With rev-vdW-DF2//r2SCAN+rVV10, we obtain for the etch step (*Ge)2(*GeCl)GeCl + HCl(g) → (*Ge)(*GeCl)GeCl2 + *GeH (HCl breaking the Ge-Ge back bond) on (2×1) Ge(100) with Cl on every dimer atom, one each (periodic surface cell, 1.28 nm² in area) (remark: r2SCAN+rVV10 missed its lab check on barriers) a barrier height measured from the adsorbed state of 1.46 eV, an ETS relative to the separated reactants of 1.32 eV, a transition-state energy relative to the final state, ETS − EFS of 0.96 eV and an Ea,overall (largest rise from any state to a later one) of 1.46 eV.
Calculations on NbFCl3⁻ formation by electron attachment to gas-phase NbFCl4 with loss of a neutral chlorine atom with r2SCAN-D4//ωB97X-D3(BJ) (remark: not checked against measurements) yield a 0 K thermochemical limit for the reaction of 1.18 eV.
With harmonic transition-state theory on RPBE//rev-vdW-DF2, we obtain for the decomposition of surface-bound CNH2 to surface-bound CNH and hydrogen adatom on Ru(10-11) a log10(kf/s⁻¹) at 200 °C of 2.4, a log10(kf/s⁻¹) at 300 °C of 4.3, a log10(kf/s⁻¹) at 400 °C of 5.7 and a 300 °C reverse rate constant per site at unit coverages, log10(k/s⁻¹) of 2.5.
With rev-vdW-DF2, we obtain for the band of the O-H stretch of hydrogen-bonded OH bonded to Si (one mode per cell) at the reacting site after the step O-H* + O-MoCl4* → (O)2MoCl3* + HCl (earlier: MoCl5 binds at O-H and loses Cl as HCl) on amorphous SiO2 with 4.1 OH per nm² (1.5 nm² cell) (remark: one small patch, and a learned potential made the glass; the product may have lower forms) an average interatomic distance in the bonds that stretch of 0.988 Å.
With HSE06 on r2SCAN geometries, we obtain for a Ga atom (bonded to 4 O; 3.69 Å from the defect) at an O vacancy holding one H (charge -1; as H on metal; the missing O was bonded to 2 In and 1 Ga; nearest metals In at 1.8 Å, In at 2.1 Å, Ga at 2.1 Å, In at 3.7 Å and Ga at 3.7 Å) in amorphous In-Ga oxide (In:Ga = 1:1) (remark: such values missed their lab check; a learned potential made the glass; metals trap two of the electrons, and in HSE06 such forms are almost never as stable as charge +1; the sign means little, as η is near 1) a ⁷¹Ga NMR quadrupolar coupling parameter C_Q of -4.6 MHz.
Calculations on gaseous SiMe3(CH2tBu) (name: trimethyl(neopentyl)silane) with ωB97M-V//ωB97X-D3(BJ) yield a change in cation energy upon geometry optimization from the neutral structure of -0.95 eV.
With ωB97M-V without VV10//ωB97X-D3(BJ), we obtain for gaseous Ge(OH) (name: hydroxogermanium) (remark: not checked against measurements) an orientationally averaged static electronic polarizability of 6.41 Å³.
Calculations on polar o-ZrO2 with 3.12% of the cations replaced by Ca and 1.56% of the O sites left vacant as compensation (film orientation (001), biaxial strain -3%, one Zr31CaO63 SQS, switching path: uniform, polar ↔ spacer layer swap) with r2SCAN+rVV10 (remark: not checked against measurements) yield a switching barrier Eb of 49.7 meV per formula unit, a ΔE between final and initial polarization states, E_final − E_initial, with dopants kept on their original sites of 26.7 meV per formula unit and a switched charge density along c divided by two (Ps) of 58.1 μC/cm².
Calculations on As_O in β-gallia (C2/m) (charge +2, spin 1/2, on the O site with 3 Ga at a mean 1.91 Å, about C1 symmetry, nucleus: O with 3 Ga at 1.86 to 1.96 Å, 2.66 Å from the atom with the most spin) with HSE06 (remark: this charge is never the stable one) yield a p-projected spin magnetization within the atom's PAW sphere of 0.058 electrons.
Calculations on polar orthorhombic (Pca21) ZrO2 with C on 6.25% of the cation sites (stress-free, one quasi-random Zr30C2O64 cell, uniform polarization reversal through the tetragonal structure) with r2SCAN (remark: not checked against measurements; the tetragonal structure is distorted) yield a switching barrier Eb of 103.4 meV per formula unit, a ΔE between final and initial polarization states, E_final − E_initial, with dopants kept on their original sites of -1.0 meV per formula unit and a switched charge density along c divided by two (Ps) of 48.2 μC/cm².
Calculations on the gas-phase dissociative ionization e⁻ + MnCpF → MnCp⁺ + F + 2 e⁻ with ωB97M-V//ωB97X-D3(BJ) (remark: not checked against measurements) yield a 0 K thermochemical limit for the reaction of 12.17 eV.
With ωB97M-V/SMD//B3LYP-D4, we obtain for the rupture of the Si–N linkage upon HF2⁻ attack on Si(NH2)3–NHSiF3 (a molecular model of silicon nitride) in aqueous media (3 extra explicit H2O, [etchant] = 1 M, associative pathway) (remark: this method missed its lab check; the change with temperature is unreliable; probably overstates the barrier, as another protonated group would leave first; ωB97M-V's Si-N barriers are far below those from measured etch rates) a largest free energy barrier at 80 °C measured from the reactants or any preceding minimum of 78.7 kJ/mol and a log10 of the reaction rate per bond in 1/s from the Eyring equation at 80 °C with 1 M etchant of 1.2.
Calculations on one adsorbed gold atom on the (111) surface of Au with transition-state theory on RPBE with r2SCAN+rVV10's prefactor (remark: the same calculation in r2SCAN+rVV10 missed its lab check on barriers) yield a Γ_hop per path in the easiest direction at 25 °C of 1.5e+10 s⁻¹ and a Γ_hop per path in the easiest direction at 100 °C of 3.8e+10 s⁻¹.
With HSE06, we obtain for vanadium (V, which isn't a vacancy) on Ti's site in anatase TiO2 (I41/amd) (in its lowest form at each charge) (remark: the supercell may bias an open shell's anisotropy; not checked against measurements) a hydrostatic strain-induced shift in formation energy for charge state q = 0 at ΔV/V = -1.5% of -21 meV, a hydrostatic strain-induced shift in formation energy for charge state q = 0 at ΔV/V = +1.5% of 16 meV, an E_form(ε_biax = -2%) − E_form(ε_biax = 0), (001) plane, q = 0 of -19 meV, an E_form(ε_biax = +2%) − E_form(ε_biax = 0), (001) plane, q = 0 of -1 meV, a formation energy at -1% strain under [100] uniaxial stress relative to the unstrained crystal, charge state 0, energetically most favourable orientation of -25 meV and a formation energy at +1% strain under [100] uniaxial stress relative to the unstrained crystal, charge state 0, energetically most favourable orientation of -18 meV.
With B3LYP-D4/C-PCM, we obtain for the first transition state in the aqueous cleavage of the Ge-O bond of Ge(OH)3-OSiH3 (a cluster model of SiGe's oxide) by NH2OH (by its O) (3 further explicit waters, etchant at 1 mol/L, associative path; at this point: Ge-O forms) an interatomic distance r(Ge-O) for the bond to the departing group of 1.792 Å, an imaginary-mode frequency νi (magnitude) of 56 1/cm, a Ge-O distance (forming bond) of 2.718 Å and an angle of the bond being formed to the leaving-group bond of 74 deg.
With r2SCAN + Landauer transport, we obtain for the Σ39 (752)[-111] symmetric tilt grain boundary in fcc Al (remark: this method missed its lab check) a Sharvin-corrected specific resistance of 0.379 fΩ m², an average probability of electron reflection of 34.5 % and a conductance per area from the Landauer formula of 0.9099 ×10¹⁵ S/m².
Calculations on an In atom (bonded to 5 O and 1 H; to 6 O without the defect; 1.98 Å from the defect) at an O vacancy holding two H (charge 0; as two H on metals; the missing O was bonded to 2 In and 1 Ga; nearest metals Ga at 1.9 Å, In at 2.0 Å, In at 2.5 Å, Zn at 3.1 Å and Ga at 3.4 Å) in amorphous InGaZnO4 cooled from the melt at 3 K/ps with r2SCAN (remark: such values missed their lab check, which had only other elements; a learned potential made the glass) yield a ¹¹⁵In quadrupole coupling C_Q (eQV_zz/h) of -149 MHz and an EFG asymmetry parameter η of 0.43.
Calculations on atomic Si adsorbed on Si-terminated C49-TiSi2(021) (axes a < c < b) with RPBE//rev-vdW-DF2 (remark: the same calculation in rev-vdW-DF2 missed its lab check) yield an E_f (vs. SiH4(g), H2(g)) of 0.00 eV.
With RPBE//rev-vdW-DF2, we obtain for the reaction CH2OH* → HCHO* + H* on Si-terminated tetragonal MoSi2(112) (remark: not checked against measurements) an energy of reaction with all species adsorbed separately of -0.43 eV.
Calculations on the etch step *AlF + *NH + HF(g) + HF(g) → *AlF-F + *NH-H + HF(g) (HF splitting its H-F bond over AlF and NH, with a second HF as the proton's relay) on F/H-terminated AlN(10-10) (one F per surface Al, one H per surface N) (simulation box with 0.93 nm² in-plane area) with r2SCAN+rVV10 yield a ZPE correction to the activation energy from the adsorbed state of -0.12 eV, a ZPE correction to the transition-state energy relative to the separated reactants of 0.03 eV, a zero-point vibrational energy (ZPVE) correction to the coadsorption energy of the two unreacted molecules of 0.15 eV and a zero-point energy correction to the reaction energy from separated reactants to separated products of 0.04 eV.
With r2SCAN, we obtain for an O vacancy (charge +1; the missing O was bonded to 3 Ga; nearest metals Ga at 1.8 Å, Ga at 2.0 Å, Ga at 2.2 Å, Ga at 3.1 Å and Zn at 3.1 Å) in amorphous indium gallium zinc oxide with an atomic ratio of In:Ga:Zn = 1:4:1 (remark: not checked against measurements; a learned potential made the glass; it may ionize in a larger cell; this form is never the stable one in HSE06) a square root of the second central moment of the full EPR spectrum due to In, Ga and H hyperfine interactions of 96.7 mT, a standard deviation σ of the entire In, Ga and H hyperfine pattern in ESR after removing the nucleus with the largest contribution of 27.3 mT and a spin delocalization (participation ratio, fraction of the ~170-atom cell) of 0.044.
Calculations on CC(CF3)O(ads) on Rh(111) with rev-vdW-DF2 yield a d_min(C–Rh), adsorbate C to surface Rh of 1.95 Å, a d_min(O–Rh), adsorbate O to surface Rh of 2.09 Å, a d_max(C-C) within the adsorbate of 1.53 Å, a d(C–O) in the adsorbate of 1.32 Å and a d(C–F) in the adsorbate of 1.35 Å.
Calculations on gaseous HfHCl (name: chlorohydridohafnium) with binary-encounter-Bethe (BEB) theory on Hartree-Fock orbitals with an ωB97M-V threshold (remark: not checked against measurements; Hartree-Fock's electronic state may differ from DFT's; spin-contaminated) yield a 50 eV total electron ionisation (EI) cross-section of 8.86 Å², a 70 eV total electron ionisation (EI) cross-section of 8.88 Å², a 100 eV total electron ionisation (EI) cross-section of 8.29 Å², a 200 eV total electron ionisation (EI) cross-section of 6.25 Å², a 500 eV total electron ionisation (EI) cross-section of 3.54 Å² and a 1000 eV total electron ionisation (EI) cross-section of 2.12 Å².
Calculations on a Ga atom (bonded to 4 O; 3.69 Å from the defect) at an O vacancy holding one H (charge -1; as H on metal; the missing O was bonded to 2 Ga and 1 Zn; nearest metals Ga at 1.6 Å, Ga at 1.7 Å, Zn at 2.1 Å, Zn at 2.6 Å and Zn at 3.5 Å) in gallium zinc oxide (amorphous, 1 Ga per 2 Zn) with HSE06 on r2SCAN geometries (remark: such values missed their lab check; a learned potential made the glass; metals trap two of the electrons, and in HSE06 such forms are almost never as stable as charge +1) yield a ⁷¹Ga NMR quadrupolar coupling parameter C_Q of 20.7 MHz.
Calculations on (cyclopentadienyl)tris(dimethylamido)hafnium adsorbed on a full inhibitor layer of butyltrihydroxysilane (bound by Si(nBu)(OH)3 + OH* → SiC4H11O3* + H2O; 4.2 per nm²), less one molecule per cell, on amorphous HfO2 with 6.7 OH per nm² (1.19 nm² cell) with transition-state theory on r2SCAN+rVV10 (remark: not checked against measurements; one patch of a glass that a learned potential made; the reference layer relaxed to a lower form; with estimated vibrations) yield an activation energy for molecular desorption from the Arrhenius equation at 250 °C of 0.82 eV, a log10 of the frequency factor for molecular desorption in s⁻¹ at 250 °C of 19.1, a common logarithm of k_des in s⁻¹ for the molecularly adsorbed species leaving intact at 150 °C of 9.3, a common logarithm of k_des in s⁻¹ for the molecularly adsorbed species leaving intact at 250 °C of 11.2 and a common logarithm of k_des in s⁻¹ for the molecularly adsorbed species leaving intact at 350 °C of 12.5.
Calculations on multilayer WS2 (layers: 5, stacking: AbA BaB AcA BaB AbA) (stacking notation starts at the bottom, capitals mark anions) with rev-vdW-DF2 (remark: not checked against measurements) yield a vertical distance between the adjacent surface atomic planes of layers 1 and 2, counted from the bottom of 3.056 Å, a vertical distance between the adjacent surface atomic planes of layers 2 and 3, counted from the bottom of 3.050 Å, a vertical distance between the adjacent surface atomic planes of layers 3 and 4, counted from the bottom of 3.050 Å and a vertical distance between the adjacent surface atomic planes of layers 4 and 5, counted from the bottom of 3.056 Å.
With PBEsol ΔSCF on HSE06 geometries, we obtain for a Ge atom (bonded to 4 Ge at 2.46 to 2.57 Å; 2.0 Å into the Ge from the interface) in a stack of nitrogen-containing GeO2 on the (001) surface of germanium (remark: atoms' shifts narrowly missed their lab check; one small model of the interface) a Ge 2p binding energy shift relative to the average inside the Ge layer of -0.03 eV, an initial-state Ge 2p core-level shift with respect to the average line position in the Ge interior of 0.00 eV and a final-state screening component of the Ge 2p XPS shift from the mean line in the bulk-like region of the Ge of -0.03 eV.
Calculations on the SiH3 adlayer on the Si-terminated Mo3Si(110) surface (slab area 1.35 × 10⁻¹⁴ cm² per cell) with rev-vdW-DF2 (remark: not checked against measurements; at best metastable in rev-vdW-DF2) yield an integral formation energy per adsorbate at 8.9 nm⁻², SiH4(g)/H2(g) references of -0.25 eV.
With r2SCAN, we obtain for a Zn atom (bonded to 4 O; 3.72 Å from the defect) at an O vacancy holding one H (charge +1; as H on metal; the missing O was bonded to 2 In and 2 Zn; nearest metals Zn at 1.8 Å, In at 2.2 Å, In at 2.4 Å, Zn at 2.6 Å and Zn at 3.0 Å) in amorphous In-Zn oxide (In:Zn = 1:3) (remark: such values missed their lab check; a learned potential made the glass) an electric quadrupole interaction constant C_Q(⁶⁷Zn) of -25.7 MHz and an EFG asymmetry parameter η of 0.55.
With harmonic transition-state theory on rev-vdW-DF2, we obtain for CuH* dissociation to Cu* and H* on the Al-terminated θ-CuAl2(001) surface (remark: this method missed its lab check on barriers; the surface itself rearranges) a log10(kf/s⁻¹) at 200 °C of 9.4, a log10(kf/s⁻¹) at 300 °C of 10.1 and a log10(kf/s⁻¹) at 400 °C of 10.5.
With PBEsol, we obtain for a 2-atom Ni cluster on CH3-terminated Si(111), with one CH3 per top-layer Si atom (lowest-energy structure found, unreacted with the surface) (remark: the same calculation in r2SCAN+rVV10 missed its lab check; an atom lies within the surface; may include a change of the surface itself; includes the cost of raising sunken adatoms to the surface) an average adatom–adatom binding energy per atom of the cluster, isolated-adatom reference (positive = attractive) of -0.71 eV and a ΔE for detaching one adatom to infinite separation on the surface of -1.41 eV.
With ωB97M-V//ωB97X-D3(BJ), we obtain for the gas-phase dissociation W(tBu)Cl5⁻ → WCl5 + tBu⁻ (remark: not checked against measurements; far from the other functionals) an energy of dissociation at 0 K of 4.54 eV.